With r²SCAN50, we obtain for In4Ga2P3As3 in P3m1, #156 (at 1 gigapascals) a calculated direct band gap of 3.111 eV.

Calculations on AgIn5S4Se4 in P-42m with EV93 yield an electron band mass of 0.21 m_e.

With r2SCAN meta-GGA, we obtain for Y3Sc2GaN6 in Cmmm, #65 (lattice parameters set to Y3Sc2InN6 values) a calculated VBM–CBM gap of 0.53 eV.

Calculations on CsRb2Ir3S6 in Cm, #8 (+1% (001) biaxial strain) with DFT (PBEsol) yield a lowest ω_opt(Γ) (< 0 if imaginary) of 72.73 cm^-1.

Calculations on ZnAlPS in R3m, #160 with DFT (PBEsol) yield a calculated direct band gap of 1.974 eV.

Calculations on ordered Hf0.25Ti0.75Sn2 in P422, #89 with PET-OMat-S (machine-learned potential) yield an elastic Debye temperature θ_D of 226.4 K.

Calculations on Hf2ZnCu in P4/mmm, #123 with DFT (PBEsol) yield an orientationally averaged ρλ figure of merit of 11.12 10⁻¹⁶ Ω m², a (ρλ)_ab of 10.76 10⁻¹⁶ Ω m², a ρ_0 × λ (∥ c) of 11.91 10⁻¹⁶ Ω m², a Hill-averaged Poisson ratio of 0.380, a polycrystalline longitudinal elastic wave velocity v_l of 3.864 km s⁻¹ and a speed of sound (shear waves, polycrystal) of 1.702 km s⁻¹.

Calculations on SrHfP2O8 in P-3, #147 with DFT (PBEsol) yield a V/N of 13.9 Å^3/atom.

Calculations on GaAl3N3As in Cm, #8 (at 4 gigapascals) with HSE06 hybrid DFT yield a N(E) within ~0.2 eV of E_F of 0.034 states/eV per atom.

Calculations on Ir2RhCu in I-4m2, #119 with DFT (PBEsol) yield an elastic Debye temperature θ_D of 401.6 K.

With r²SCAN+SOC, we obtain for ordered Si0.5Ge0.125Sn0.375 in P2, #3 (-1.2% uniaxial strain parallel to [001]) a V/N of 25.4 Å^3/atom.

Calculations on ordered Ge0.5Si0.5HfSb in P-4m2, #115 with optB86b-vdW yield a V/N of 20.3 Å^3/atom.

With DFT-LDA, we obtain for Hf2GeS4Se2 in Cm, #8 (-0.5% uniaxial strain parallel to [010]) a V/N of 21.7 Å^3/atom.

Calculations on In4Sn2TeS in I-4 with r2SCAN meta-GGA yield a V/N of 33.7 Å^3/atom.

Calculations on Ca6MgCd3Ga2 in I4mm with HSE06 hybrid DFT yield an enthalpy of formation of -0.31 eV per atom.

With r²SCAN-L, we obtain for YIr2B2C in I4/mmm, #139 a calculated VBM–CBM gap of 0.00 eV.